Simulation summary

We ran HSEsol on intermetallic TiMo2Ni (R-3m) and found that its density of states within about 0.2 eV of the Fermi level is 0.857 states/eV per atom and its mean Fermi velocity is 3.396 10⁵ m/s.
We ran PET-OMat-S (machine-learned potential) on hafnium titanium nitride (HfTiN) (P4/nmm) and found that its volume is 13.8 Å³ per atom.
When SnO2 (tin(IV) oxide) (Fd-3m) (+3% shear strain between [110] and [001]) is calculated with DFT (r2SCAN), the energy relative to the unstrained cell is 3.240 meV/atom and the shear stress is 2.324 GPa.
When Al2B2N3As (Imm2) is calculated with rev-vdW-DF2, the energy of formation is -0.48 eV per atom.